ScTe (P4/nmm)
functional: a calculation of the electrons' pair interaction (RPA screening on LDA's bands, with Morel-Anderson retardation)
Coulomb repulsion μ* for phonons of 25 meV: 0.11

cubic CaYIr$_{4}$ (F$\bar{4}$3m)
functional: a calculation of the electrons' pair interaction (RPA screening on LDA's bands, with Morel-Anderson retardation)
Coulomb repulsion μ* for phonons of 25 meV: 0.18

rhombohedral Zr$_{2}$H$_{3}$S$_{2}$ (R3m)
functional: a calculation of the electrons' pair interaction (RPA screening on LDA's bands, with Morel-Anderson retardation)
Coulomb repulsion μ* for phonons of 25 meV: 0.20

Li2Zr3N4 (R-3m)
functional: a calculation of the electrons' pair interaction (RPA screening on LDA's bands, with Morel-Anderson retardation)
Coulomb repulsion μ* for phonons of 25 meV: 0.11

NaCl-type indium phosphide
functional: a calculation of the electrons' pair interaction (RPA screening on LDA's bands, with Morel-Anderson retardation)
Coulomb repulsion μ* for phonons of 25 meV: 0.13